Q: What does LDA give for CaHfNi2C2 (P-4m2)?
A: The cell length a is 3.528 Å and the c-axis length is 6.560 Å.